{"formula": "Ir2 La4 Zn1", "sg": "#8", "xc": "r²SCAN", "g(E_F) [per eV per atom]": 0.74}
{"formula": "phenakite-type LiGaSiO4", "xc": "r²SCAN", "conduction-band effective mass [mₑ]": 0.49}
{"formula": "HBO2", "sg": "P21/c", "xc": "r²SCAN", "r2SCAN gap without SOC [eV]": 7.28}
{"formula": "fcc ruthenium", "xc": "r²SCAN", "4d orbital population per Ru atom (occupied states)": 7.1, "normalized first moment of the occupied Ru 4d projected density of states about E_F [eV]": -3.12}
{"formula": "Eu1 Ge2 Li2 Mg2", "sg": "#166", "xc": "r²SCAN", "net spin moment [μ_B/atom]": 1.00}
{"formula": "In1 Pd3 Sr2", "sg": "#166", "xc": "r²SCAN", "atomic volume [Å³/atom]": 21.9}
{"formula": "Au1 Hf3 Ni2 Zn3", "sg": "#189", "xc": "r²SCAN", "closest Ni–Zn contact distance [Å]": 2.54, "closest Au–Zn contact distance [Å]": 2.59, "closest Hf–Ni contact distance [Å]": 2.71}
{"formula": "La4RuPd2", "sg": "C2/m", "xc": "r²SCAN", "incompressibility [GPa]": 50}
{"formula": "Cl5 Cs2 O1 Rh1", "sg": "#63", "xc": "r2SCAN+rVV10", "energy offset ΔE to the next same-spin valence band [eV]": 0.00}
{"formula": "C1 Mn1 Sc2 Zn1", "sg": "#123", "xc": "r²SCAN", "ρλ figure of merit along the worst transport axis [×10⁻¹⁶ Ω m²]": 19.7}
{"formula": "Ga1 Ni12 V3", "sg": "#123", "xc": "r²SCAN", "maximum sphere-projected spin moment [Bohr magnetons]": 1.10}
{"formula": "Zn3Ga4", "sg": "R-3", "xc": "r²SCAN", "Drude plasma energy ħΩ_p [eV]": 8.50, "root mean square (RMS) electron velocity on the Fermi surface [×10⁵ m/s]": 11.4, "ρ_0 × λ [×10⁻¹⁶ Ω m²]": 8.17, "ω_p,min [eV]": 7.85, "highest plasma frequency ω_p in any direction [eV]": 8.81, "best-axis ρλ [×10⁻¹⁶ Ω m²]": 7.73}